First-principles data

DFT (LDA) gives a two-dimensional crystal of orthorhombic TiOBr (Pmmn) (2L) a work function of 5.08 eV.